Calculated properties

r2SCAN+SOC gives holes in K3HoV2O8 in P-3m1 a thermopower at room temperature for a doping level of 1e+18 cm⁻³ of 763 uV/K, a thermopower at room temperature for a doping level of 1e+19 cm⁻³ of 565 uV/K, a thermopower at room temperature for a doping level of 1e+20 cm⁻³ of 367 uV/K and a thermopower at room temperature for a doping level of 1e+21 cm⁻³ of 173 uV/K.
HSE06+SOC gives electrons in BaGe4O9 in P321 a thermopower at room temperature for a doping level of 1e+18 cm⁻³ of -369 uV/K, a thermopower at room temperature for a doping level of 1e+19 cm⁻³ of -182 uV/K and a thermopower at room temperature for a doping level of 1e+20 cm⁻³ of -51 uV/K.
r2SCAN+SOC gives holes in Ba3(BO3)P in P63/mmc a thermopower at room temperature for a doping level of 1e+18 cm⁻³ of 645 uV/K, a thermopower at room temperature for a doping level of 1e+19 cm⁻³ of 447 uV/K, a thermopower at room temperature for a doping level of 1e+20 cm⁻³ of 248 uV/K and a thermopower at room temperature for a doping level of 1e+21 cm⁻³ of 57 uV/K.
r2SCAN+SOC predicts that n-type carriers in I3Y in R-3, No. 148 has a thermopower at room temperature for a doping level of 1e+18 cm⁻³ of -706 uV/K, a thermopower at room temperature for a doping level of 1e+19 cm⁻³ of -508 uV/K, a thermopower at room temperature for a doping level of 1e+20 cm⁻³ of -310 uV/K and a thermopower at room temperature for a doping level of 1e+21 cm⁻³ of -118 uV/K.
HSE06+SOC gives hole carriers in Ga4Sb2SnTe in I-42m, No. 121 a thermopower at room temperature for a doping level of 1e+18 cm⁻³ of 397 uV/K, a thermopower at room temperature for a doping level of 1e+19 cm⁻³ of 208 uV/K, a thermopower at room temperature for a doping level of 1e+20 cm⁻³ of 72 uV/K and a thermopower at room temperature for a doping level of 1e+21 cm⁻³ of 28 uV/K.
HSE06+SOC predicts that n-type carriers in BaF8MgZn2 in P-1, No. 2 has a thermopower at room temperature for a doping level of 1e+18 cm⁻³ of -416 uV/K, a thermopower at room temperature for a doping level of 1e+19 cm⁻³ of -224 uV/K and a thermopower at room temperature for a doping level of 1e+20 cm⁻³ of -74 uV/K.
HSE06 predicts that holes in PrPt3B in P4mm has a thermopower at room temperature for a doping level of 1e+18 cm⁻³ of 0 uV/K, a thermopower at room temperature for a doping level of 1e+19 cm⁻³ of 0 uV/K, a thermopower at room temperature for a doping level of 1e+20 cm⁻³ of 0 uV/K and a thermopower at room temperature for a doping level of 1e+21 cm⁻³ of 3 uV/K.
r2SCAN+SOC predicts that n-type carriers in As4BaSr2 in Fdd2, No. 43 (remark: The undoped crystal's own electrons and holes change the coefficient by 10 μV/K or more up to 10¹⁹ per cm³ at 900 K, and the second set's often at heavier doping and lower temperature too. Those values hang on the gap, and on giving electrons and holes the same relaxation time. r2SCAN usually makes a gap too narrow. HSE06 gives these bands a gap of 1.11 eV) has a thermopower at room temperature for a doping level of 1e+18 cm⁻³ of -450 uV/K, a thermopower at room temperature for a doping level of 1e+19 cm⁻³ of -256 uV/K, a thermopower at room temperature for a doping level of 1e+20 cm⁻³ of -95 uV/K and a thermopower at room temperature for a doping level of 1e+21 cm⁻³ of -43 uV/K.